PBEsol run on cubic Al₄Rh₃Ru (space group Im3̄m) finished: energy of formation = -1.03 eV per atom
SevenNet-0 (machine-learned potential) run on monoclinic AlInO₁₄Sc₂Si₄ (space group C2) finished: energy of formation = -2.88 eV per atom
LDA run on K2H6SnO6 (space group R-3) (remark: doubtful: it includes the strain energy of another functional's geometry) finished: energy of formation = -1.61 eV per atom
PET-OMat-S (machine-learned potential) run on Hf3ZrGe4Si4 (space group C222) finished: energy of formation = -0.47 eV per atom
PBE run on monoclinic CuF₂ (remark: doubtful: it includes the strain energy of another functional's geometry) finished: energy of formation = -1.42 eV per atom [experiment: formation enthalpy = -542.7 kJ/mol (298 K)]
PBEsol run on trigonal CN₂Ti₃ (space group P3̄m1) (remark: doubtful: it includes the strain energy of another functional's geometry) finished: energy of formation = -1.80 eV per atom
LDA run on hexagonal Fe₆NiPt (space group P6̄m2) (remark: doubtful: it includes the strain energy of another functional's geometry) finished: energy of formation = 0.17 eV per atom
MACE-MPA-0 (machine-learned potential) run on monoclinic O₃Sc₂ (space group C2/m) finished: energy of formation = -3.63 eV per atom [experiment: O3Sc2 (cubic, Ia-3): formation enthalpy = -1908.3 kJ/mol (298 K)]
r2SCAN+rVV10 run on monoclinic AlGaNa₂O₁₂Si₄ (space group C2) (remark: doubtful: it includes the strain energy of another functional's geometry) finished: energy of formation = -2.93 eV per atom
PET-OMat-S (machine-learned potential) run on monoclinic GePd₄Si₃ (space group Pm) finished: energy of formation = -0.50 eV per atom
PET-OMat-S (machine-learned potential) run on monoclinic Na₃Pb₂ (space group C2/m) finished: energy of formation = -0.14 eV per atom
MACE-MPA-0 (machine-learned potential) run on ZrSe2 (space group P21/c) finished: energy of formation = -1.21 eV per atom
PET-OMAD-S (machine-learned potential) run on monoclinic HfPt₂S₄SeTe (space group Cm) (remark: doubtful: it includes the strain energy of another functional's geometry) finished: energy of formation = -0.69 eV per atom
PET-OMAD-S (machine-learned potential) run on monoclinic NbS₆W₂ (space group Cm), two-dimensional structure, 1-layer (remark: doubtful: it includes the strain energy of another functional's geometry) finished: energy of formation = -0.99 eV per atom
PBE run on MgIn (space group P4/mmm) finished: energy of formation = -0.10 eV per atom
revPBE run on orthorhombic Ga₄In₂La (space group Cmm2) (remark: doubtful: it includes the strain energy of another functional's geometry) finished: energy of formation = -0.28 eV per atom
PET-OMat-S (machine-learned potential) run on monoclinic Ge₄HfSi₄Ti₂Zr (space group P2) finished: energy of formation = -0.46 eV per atom
LDA run on In3GaSe4 (space group Pm) (remark: doubtful: it includes the strain energy of another functional's geometry) finished: energy of formation = -0.47 eV per atom
PBEsol run on CoCu (space group C2/m) finished: energy of formation = 0.14 eV per atom
PBEsol run on orthorhombic Al₄As₄BSb (space group Imm2) finished: energy of formation = -0.22 eV per atom
r2SCAN run on orthorhombic GeO₈SiSn₂ (space group Immm) finished: energy of formation = -2.01 eV per atom
PBE run on ZrRuP (space group Pnma) (remark: doubtful: it includes the strain energy of another functional's geometry) finished: energy of formation = -1.14 eV per atom
PBE run on orthorhombic HfS₄Sn (space group Imma) finished: energy of formation = -0.91 eV per atom
SCAN run on BiSSbTe₂, two-dimensional structure finished: energy of formation = -0.17 eV per atom